Relaxed structures from a DFT study of Al on Si's site next to interstitial Na in SiO2 (P3221)

They can include metastable forms, forms that only their symmetry keeps from distorting, and reference structures, such as a clean host or a free molecule. Many lattices were held, and may come from another functional. Learned potentials proposed many of the starting structures, and made any amorphous part.

A supercell with the defect (1 Al, 1 Na, 96 O and 47 Si atoms, charge +1, net moment 1 μB), relaxed in HSE06:
145
Lattice="-12.2981 4.2602 0 -2.4596 -12.7805 0 7.3788 4.2602 10.8321" pbc="T T T"
Si -6.059 -10.513 0.015
Si -3.71 -6.205 0.041
Al -13.611 -6.142 0.005
Si -1.184 -2.002 0.018
Si -8.489 2.257 0.014
Si -8.449 -6.351 0.057
O -2.178 -6.045 0.515
O -4.609 -10.235 0.65
O -11.915 -5.903 0.58
O -9.585 -1.821 0.638
O -4.632 -1.782 0.646
O -12.005 2.499 0.607
O -7.041 2.473 0.669
O -7.046 -6.157 0.787
O -12.06 -2.637 1.037
O -9.538 -6.905 1.121
O -7.099 -2.521 1.136
O -2.177 -2.459 1.205
O -9.525 1.81 1.16
O -4.583 1.773 1.193
O -2.212 -11.005 1.295
O -4.565 -6.664 1.327
Si -1.2 -6.559 1.696
Si -10.955 -6.587 1.779
Si -8.543 -2.271 1.793
Si -3.648 -2.262 1.828
Si -11.003 1.994 1.761
Si -6.037 1.998 1.836
Si -3.674 -10.754 1.87
Si -6.03 -6.539 1.976
O -11.637 -7.912 2.334
O -11.458 0.564 2.348
O -1.777 -7.909 2.358
O -9.05 -3.648 2.458
O -4.178 -3.642 2.471
O -6.546 0.621 2.495
O -1.837 0.667 2.466
O -6.463 -7.934 2.647
O -1.066 -5.424 2.833
O -10.907 -5.439 2.893
O 1.278 -1.157 2.937
O -8.436 -1.143 2.941
O -3.641 -9.643 3.049
O -3.618 -1.168 3.015
O -5.978 3.14 2.975
O -6.043 -5.373 3.093
Si -0.122 -4.299 3.493
Si -10.097 4.272 3.533
Si -2.648 -8.497 3.59
Si -10 -4.28 3.589
Si -7.514 -0.008 3.618
Si -2.686 -0.015 3.64
Si -7.508 -8.556 3.71
Si -5.059 -4.24 3.681
O -1.014 -3.106 4.099
O -10.996 -3.179 4.198
O -8.483 1.127 4.23
O 1.319 1.174 4.196
O -8.444 -7.386 4.299
O -3.545 -7.351 4.271
O -5.944 -3.096 4.393
O -3.642 1.047 4.383
O -1.631 -9.088 4.698
O 0.76 -4.93 4.686
O -1.669 -0.633 4.732
O -9.126 3.662 4.659
O -9.099 -4.908 4.761
O -4.082 -4.849 4.806
O -6.593 -0.607 4.811
O -4.232 3.551 4.928
Si 1.272 -6.302 5.348
Si -1.103 -2.03 5.288
Si -8.589 2.306 5.319
Si -8.543 -6.256 5.445
Si -3.606 -6.247 5.443
Si 1.301 2.301 5.352
Si -6.072 -1.957 5.513
Si -3.725 2.156 5.542
O -9.542 -1.83 5.94
O -7.122 2.656 5.903
O 0.307 -1.774 6.011
O 2.76 2.479 6.008
O -7.103 -5.961 6.105
O -2.151 -6.031 6.083
O -2.298 2.368 6.236
O -4.656 -1.679 6.285
O -2.134 -2.625 6.378
O 2.767 -2.431 6.538
O 0.276 1.843 6.503
O 0.311 -6.77 6.552
O -4.639 -6.735 6.583
O -7.089 6.029 6.602
O -7.097 -2.381 6.688
O -4.797 1.648 6.671
Si -6.08 -6.464 7.248
Si -1.13 -6.524 7.225
Si -3.473 -2.36 7.183
Si -8.621 -2.222 7.201
Si 1.308 -2.234 7.19
Si 3.738 2.014 7.207
Si -6.273 2.143 7.151
Si -1.12 2 7.265
O -3.974 -3.742 7.813
O 0.83 -3.63 7.835
O -6.975 0.835 7.799
O -1.642 -7.897 7.888
O 3.219 -7.868 7.872
O 3.228 0.637 7.87
O -4.15 4.953 7.914
O -1.43 0.58 7.97
O 3.582 -5.311 8.314
Na -5.109 -0.212 8.321
O -6.114 3.245 8.293
O 3.788 3.155 8.347
O -1.037 -5.393 8.369
O -5.963 -5.33 8.4
O -3.208 -1.275 8.376
O 1.348 -1.113 8.351
O -1.059 3.134 8.402
Si 2.281 -8.516 9.018
Si -4.93 -4.26 9.011
Si -0.088 -4.263 9.002
Si 4.457 -4.145 8.991
Si 2.268 0.032 9.016
Si -5.104 4.271 9.015
Si -0.124 4.275 9.045
Si -2.354 -0.085 9.086
O -1.009 -3.103 9.644
O -5.699 -2.985 9.629
O -3.464 0.977 9.632
O 1.329 1.188 9.627
O 1.368 -7.382 9.697
O 3.522 -3.074 9.721
O -6.031 5.347 9.75
O -1.075 5.406 9.68
O -6.724 -0.483 9.978
O -4.165 3.482 10.063
O -4.029 -4.872 10.186
O 0.808 -4.877 10.187
O 3.15 -0.565 10.234
O 5.686 3.612 10.15
O 0.788 3.67 10.227
O -1.532 -0.648 10.333
Si -3.623 2.15 10.77
Si 1.292 2.266 10.828
